Calculated properties

r²SCAN run on Ga₂CuBa₂ (C2/m) finished: avg. Bader charge (Ba) = 1.07 e, avg. Bader charge (Cu) = -0.55 e, avg. Bader charge (Ga) = -0.79 e
r2SCAN+U+rVV10 run on MnCs₂I₂Br₄ (I4/mmm) finished: avg. Bader charge (Cs) = 0.85 e, avg. Bader charge (Mn) = 1.33 e, avg. Bader charge (I) = -0.34 e, avg. Bader charge (Br) = -0.59 e
r²SCAN run on CuPd₄Y₂P₃ (P4̄m2) finished: avg. Bader charge (Y) = 1.82 e, avg. Bader charge (Pd) = -0.48 e, avg. Bader charge (Cu) = 0.06 e, avg. Bader charge (P) = -0.59 e
r²SCAN run on ZrMn3Rh4 (Im-3m) finished: avg. Bader charge (Zr) = 1.69 e, avg. Bader charge (Mn) = 0.77 e, avg. Bader charge (Rh) = -1.00 e